DFT results

1. HfO2 in Pca21, Zr on Hf's site next to a vacancy of O, charge -1, spin 1/2, on the O site with 4 Hf at a mean 2.18 Å, about C1 symmetry, nucleus: Hf with 6 O at 2.04 to 2.22 Å, 3.36 Å from the atom with the most spin: HSE06 (remark: hardly checked against measurements for such a metal; the electron may be partly the host's own; the orbital term is left out, and may be large; the isotropic part lacks core polarization) ¹⁷⁷Hf isotropic hyperfine parameter a_iso 61.9 MHz, ¹⁷⁷Hf dipolar HFC A_dip (A∥ = A_iso + 2A_dip) 5.36 MHz